DFT results

clean Ru(0001) surface, bis(ethylcyclopentadienyl)ruthenium adsorbed on a full inhibitor layer of hexafluoroacetylacetone (enol) (bound by Hhfac → C5HO2F6* + ½ H2; 2.5 per nm²), lateral cell area: 1.57 nm² by optB88-vdW//r²SCAN+rVV10 (remark: not checked against measurements) → adsorption energy of the intact molecule, negative when bound -0.92 eV
a-SiO2 slab with 4.1 surface OH per nm², bis(tert-butylimido)bis(dimethylamido)molybdenum adsorbed on a full inhibitor layer of (dimethylamino)trimethylsilane (bound by SiMe3(NMe2) + H* → SiC3H9* + C2H7N; 2.8 per nm²), lateral cell area: 1.45 nm² by r²SCAN+rVV10 (remark: not checked against measurements; one patch of a glass that a learned potential made; the slab has a lower form) → adsorption energy of the intact molecule, negative when bound -0.67 eV
clean W(110) surface, H2 adsorbed on a full inhibitor layer of acetic acid (bound by AcOH → C2H3O2* + ½ H2; 7.4 per nm²), lateral cell area: 1.48 nm² by r²SCAN+rVV10 (remark: this method missed its lab check on layers' densities and losses) → adsorption energy of the intact molecule, negative when bound -0.04 eV
a-Al2O3 slab with 7.2 surface OH per nm², MoF6 adsorbed on a full inhibitor layer of ethanol (bound by EtOH + OH* → C2H5O* + H2O; 5.4 per nm²), less one molecule per cell,, lateral cell area: 1.11 nm² by rev-vdW-DF2//r²SCAN+rVV10 (remark: not checked against measurements; one patch of a glass that a learned potential made; the slab has a lower form) → adsorption energy of the intact molecule, negative when bound -0.71 eV
amorphous Si3N4 surface with 4.3 NH2 nm⁻² and 4.3 NH nm⁻², (cyclopentadienyl)tris(dimethylamido)hafnium adsorbed on a full inhibitor layer of 1,2,4-triazole (bound by triazole + NH2* → C2H2N3* + NH3; 3.4 per nm²), less one molecule per cell,, lateral cell area: 1.16 nm² by r²SCAN+rVV10 (remark: not checked against measurements; one patch of a glass that a learned potential made; the slab has a lower form) → adsorption energy of the intact molecule, negative when bound -1.15 eV
TiN(111), with a full layer of O in the places of the next N, and H on one O in three, carrying the product of Mo(CO)6 → Mo(CO)5* + CO, H2 adsorbed, 0.93 nm² cell by r²SCAN+rVV10 (remark: not checked against measurements; the precursor's own reaction is doubtful) → adsorption energy of the intact molecule, negative when bound -0.11 eV
clean Cu(111) surface, tetrakis(tert-butoxo)hafnium adsorbed on a full inhibitor layer of acetylacetone (enol) (bound by Hacac → C5H7O2* + ½ H2; 2.7 per nm²), lateral cell area: 1.48 nm² by r²SCAN+rVV10 (remark: not checked against measurements; the inhibitors move aside, over an unknown barrier) → adsorption energy of the intact molecule, negative when bound -0.76 eV
hydroxylated monoclinic ZrO2(-111), with 4.5 bridging OH per nm², acetic acid adsorbed, 1.33 nm² cell by optB88-vdW//r²SCAN+rVV10 (remark: not checked against measurements; includes a rearrangement of the surface) → adsorption energy of the intact molecule, negative when bound -1.48 eV